We ran GGA-PBEsol on MgGaAlSeS2Te [P1] (remark: without LO-TO splitting) and found that its highest optical phonon frequency at Γ is 428 cm-1.
When K2HgSnSe4 [I-42m] (biaxially strained by +3% in the (001) plane) is calculated with PET-MAD-S 1.6 (machine-learned potential) (remark: without LO-TO splitting), the highest optical phonon frequency at Γ is 231 cm-1.
We ran GGA-PBEsol on AgInAt4 [I-4] (biaxially strained by -1.6% in the (001) plane) (remark: without LO-TO splitting) and found that its highest optical phonon frequency at Γ is 150 cm-1.
When WPd2 [Immm] is calculated with PET-OMAD-S (machine-learned potential) (remark: without LO-TO splitting), the highest optical phonon frequency at Γ is 221 cm-1.